[r2SCAN+U] MgNi2O4 (space group I41/amd): magnetization M = 0.3 μB per atom
[r2SCAN+rVV10] (OF2)(PF5) (space group C2/m, No. 12): magnetization M = 0.0 μB per atom
[r2SCAN+rVV10] BeAlAsSe (space group Pmn21, No. 31): magnetization M = 0.0 μB per atom
[DFT (r2SCAN)] IrPO4 (space group Imma, No. 74): magnetization M = 0.0 μB per atom
[r2SCAN+rVV10] CsTaB2O6 (space group Pmn21, No. 31): magnetization M = 0.0 μB per atom
[DFT (r2SCAN)] Li3Be3As2P (space group Cmme): magnetization M = 0.0 μB per atom
[r2SCAN+rVV10] Ag2Hg5GeS8 (space group I-4m2, No. 119): magnetization M = 0.0 μB per atom
[r2SCAN+rVV10] Sc3Zr2 (space group Cmcm) (remark: the magnetic order is undecided): magnetization M = 0.1 μB per atom
[DFT (r2SCAN)] AuGa2 (space group Fm-3m): magnetization M = 0.0 μB per atom
[r2SCAN+rVV10] RbBaP (rubidium barium phosphide) (space group Pbcn, No. 60): magnetization M = 0.0 μB per atom
[r2SCAN+D4] TmYO2Cl2 (space group P3m1, No. 156) (remark: 4f moments left out): magnetization M = 0.0 μB per atom
[r2SCAN+rVV10] BiPo5Te4 (space group R-3m, No. 166): magnetization M = 0.0 μB per atom
[DFT (r2SCAN)] FeCo3Si8 (space group Pm-3m): magnetization M = 0.0 μB per atom
[r2SCAN+rVV10] CBTSe (space group Ama2, No. 40): magnetization M = 0.0 μB per atom
[DFT (r2SCAN)] MgSc6O3N4 (space group R3): magnetization M = 0.0 μB per atom
[DFT (r2SCAN)] Pa-Ni compound PaNi3 (space group P63/mmc, No. 194): magnetization M = 0.0 μB per atom
[r2SCAN+U] V2Mo3O14 (vanadium molybdenum oxide) (space group P1, No. 1): magnetization M = 0.0 μB per atom
[DFT (PBEsol)] Ru-Zn compound RuZn5 (space group P-62m, No. 189): magnetization M = 0.0 μB per atom
[hybrid DFT (HSE06)] KCu2ScB2S6 (space group P63/m, No. 176): magnetization M = 0.0 μB per atom
[r2SCAN+U] TiTa2O3 (titanium tantalum oxide) (space group P4/mmm, No. 123): magnetization M = 0.0 μB per atom
[DFT (PBEsol)] layered perovskite lanthanum dititanate (space group P21, No. 4): magnetization M = 0.0 μB per atom
[DFT (r2SCAN)] Ca7LaPt2 (space group C2/m): magnetization M = 0.0 μB per atom
[DFT (r2SCAN)] Mg2Be4CO4 (space group I4/mmm): magnetization M = 0.0 μB per atom
[DFT (r2SCAN)] cubic trivanadium silicide (remark: the magnetic order is undecided): magnetization M = 0.2 μB per atom
[rev-vdW-DF2] LiMoOBr2F3 (space group P-1): magnetization M = 0.0 μB per atom
[DFT (r2SCAN)] Be3SiP2Se2 (space group P-4m2): magnetization M = 0.0 μB per atom
[DFT (r2SCAN)] Ca6NbO8 (calcium niobium oxide) (space group Cmmm, No. 65): magnetization M = 0.0 μB per atom
[DFT (r2SCAN)] Sr2CdP2 (strontium cadmium phosphide) (space group Cmc21, No. 36): magnetization M = 0.0 μB per atom
[hybrid DFT (HSE06)] ZnBe2S3 (space group I-4m2): magnetization M = 0.0 μB per atom
[DFT (r2SCAN)] Li2AlNb2VO10 (space group I4/m, No. 87): magnetization M = 0.0 μB per atom
[r2SCAN+rVV10] sodium tetrachloromercurate (space group Cmmm, No. 65): magnetization M = 0.0 μB per atom
[DFT (r2SCAN)] AlTaN2 (aluminum tantalum nitride) (space group P63/mmc, No. 194): magnetization M = 0.0 μB per atom